{"formula": "α-Al2O3", "sg": "R-3c", "case": "C on O's site next to Ga on Al's site, charge -1, spin 1/2, about C1 symmetry, nucleus: O with 3 Al at 1.85 to 1.93 Å and 1 Ga at 1.94 Å, 3.01 Å from the atom with the most spin", "xc": "r2SCAN on HSE06 geometries", "remark": "in a test radical the isotropic part was over 25% off the all-electron value", "a_iso(¹⁷O) [MHz]": -9.51, "¹⁷O anisotropic hfi parameter (A∥ − a)/2 [MHz]": -2.77}
{"formula": "monoclinic HfO2", "case": "La–Sn complex (LaHf–SnHf), charge 0, spin 1/2, about C1 symmetry, nucleus: O with 3 Hf at 2.05 to 2.12 Å, 2.7 Å from the atom with the most spin", "xc": "PBEsol on HSE06 geometries", "a_iso(¹⁷O) [MHz]": -3.64, "¹⁷O anisotropic hfi parameter (A∥ − a)/2 [MHz]": -6.08, "¹⁷O quadrupole coupling constant [MHz]": 0.57, "atomic spin population (Voronoi partitioning) [electrons]": 0.037}